Calculated properties

1. loss of one H atom from adsorbed BHF2 to the Ir(100) surface, leaving BF2* and H*: harmonic transition-state theory on rev-vdW-DF2 (remark: this method missed its lab check on barriers; no saddle, as the path falls straight to the products; a reactant or product has no intact minimum) log10 of the backward rate constant in s⁻¹ (300 °C, per site at unit coverages) 0.4
2. elementary step CH3CH2I* → CH2CH2I* + H* on CO-covered Ru(0001) with 9.8 preadsorbed CO per nm², slab cell with a surface area of 1.02 nm²: harmonic transition-state theory on optB88-vdW//rev-vdW-DF2 (remark: the same calculation in rev-vdW-DF2 missed its lab check on clean surfaces' barriers; an adsorbed state may be short-lived; only an estimate, as no saddle converged; further bonds break past the saddle) log10 of the backward rate constant in s⁻¹ (300 °C, per site at unit coverages) 9.3
3. Si3H8* ⟶ SiH3SiHSiH3* + H* on a 8.8 nm⁻² Cl-precovered, Si-terminated RhSi(011) surface (MnP type, b < a < c), slab cell with a surface area of 1.58 nm²: harmonic transition-state theory on optB88-vdW//rev-vdW-DF2 (remark: the same calculation in rev-vdW-DF2 missed its lab check on clean surfaces' barriers; an adsorbed state may be short-lived; the barrier may be far too high, as the path may not begin at the reactant's lowest pose; the layer rearranges into a higher form than its reference, and a lower one may exist; the barrier may be too low, as DFT didn't follow the whole path) log10 of the backward rate constant in s⁻¹ (300 °C, per site at unit coverages) -1.9
4. surface reaction SiF3CH3_ads → SiF2CH3_ads + F_ads on NiSi(010) terminated by both Ni and Si atoms (axis convention b < a < c): harmonic transition-state theory on RPBE//rev-vdW-DF2 log10 of the backward rate constant in s⁻¹ (300 °C, per site at unit coverages) -0.2, log10 of the reaction probability per collision from the gas (300 °C) -14.9
5. SiIN(CH3)2* → N(CH3)2* + SiI* on the Si/Ti-terminated C54-TiSi2(131) surface, indexed with a < b < c: harmonic transition-state theory on RPBE//rev-vdW-DF2 (remark: the barrier may be far too high, as the path may not begin at the reactant's lowest pose) log10 of the backward rate constant in s⁻¹ (300 °C, per site at unit coverages) -1.1